An O atom (in C2H5O; bonded to C, and to 2 Hf of the surface) of reacted Si(OEt)4 (split into C6H15O3Si (on Hf and O) and C2H5O (on Hf)) on clean monoclinic HfO$_{2}$(001) surface (coverage 0.95 × 10¹⁴ cm⁻²) was studied in r²SCAN on r²SCAN+rVV10 geometries (remark: the surface is metastable, as it has a lower form; other products may be lower), where its ground-state Bader charge of O equals -1.23 e, its net Bader charge of the core-ionized oxygen atom, core-hole charge included equals -0.73 e and its core-hole-induced increase in the adsorbate's Bader electron count (overestimates CT) equals 0.25.

An O atom (in C5H9O2; bonded to H and C; donating an H bond to O) of reacted acetylacetone (enol) (turned into C5H9O2 (with H from the slab, on Si)) on α-cristobalite SiO$_{2}$(101) with 4.9 Si-H sites per nm² (coverage 0.61 × 10¹⁴ cm⁻²) was studied in r²SCAN on r²SCAN+rVV10 geometries (remark: other products may be lower), where its ground-state Bader charge of O equals -1.22 e, its net Bader charge of the core-ionized oxygen atom, core-hole charge included equals -0.75 e and its core-hole-induced increase in the adsorbate's Bader electron count (overestimates CT) equals 0.07.